rMS-RPBEl predicts that Pb2FeTaO6 (I4/m) (remark: not the ground state; doubtful) has a hole mass (harmonic mean over directions) of 0.712 m_e.
BEEF-vdW gives Sr2Ca2Bi2S (I4/mmm) a hole mass (harmonic mean over directions) of 0.219 m_e.
PBEsol predicts that MgCd3S2Se2 (R3m) has a hole mass (harmonic mean over directions) of 0.282 m_e, a shear modulus (Hill average) of 16.35 GPa, a Young's modulus (Hill average) of 44.62 GPa, an elastic constant C11 of 81.96 GPa and an elastic constant C12 of 43.59 GPa.
optB88-vdW gives SbAt3 (R-3) a hole mass (harmonic mean over directions) of 0.812 m_e, a shear modulus (Hill average) of 6.36 GPa, a Young's modulus (Hill average) of 16.22 GPa, an elastic constant C11 of 23.97 GPa and an elastic constant C12 of 7.82 GPa.
HSE06 gives Al2ZrO5 (Cmcm) a hole mass (harmonic mean over directions) of 1.094 m_e.
rVV10 gives a two-dimensional structure of In2HfSe3 (P21/m) (1 layer) a hole mass (harmonic mean over directions) of 0.449 m_e.
v2-sregTM predicts that ZnGa2Po2Te2 (C2) has a hole mass (harmonic mean over directions) of 0.269 m_e.
r2SCAN predicts that Sr2TeSe5 (Cmm2) has a hole mass (harmonic mean over directions) of 0.704 m_e, a median energy of the optical transitions of 3.790 eV and an energy of mixing from SrTe3 and SrSe3 in the P-421m structure of -26.73 meV/atom.
vdW-DF2 gives a two-dimensional structure of HfTeSe4 (P2/m) (1 layer) a hole mass (harmonic mean over directions) of 0.252 m_e.
PBEsol predicts that MgCd2SSe2 (Imm2) (remark: doubtful) has a hole mass (harmonic mean over directions) of 0.314 m_e.
MS-B86bl gives CsKSiH6 (F-43m) a hole mass (harmonic mean over directions) of 1.839 m_e.
rVV10 gives a two-dimensional structure of TiSnPtSe6 (P312) (4 layers) (remark: doubtful: the gap is so narrow that the bands may be inverted) a hole mass (harmonic mean over directions) of 0.511 m_e.
r2SCAN+D3(BJ) predicts that ordered BiSe0.75S1.25 (Cm) has a hole mass (harmonic mean over directions) of 0.306 m_e and an energy of mixing from BiSe2 and BiS2 in the C2/m structure of 10.50 meV/atom.
EV93 predicts that ScBiSb2S6 (Cm) has a hole mass (harmonic mean over directions) of 0.476 m_e.
PBEsol predicts that Ti2Ru3BiSb (Cm) (remark: doubtful: the gap is so narrow that the bands may be inverted) has a hole mass (harmonic mean over directions) of 0.625 m_e.
r2SCAN+D3(BJ) gives U2S3OCl4 (R3m) (remark: doubtful) a hole mass (harmonic mean over directions) of 3.953 m_e.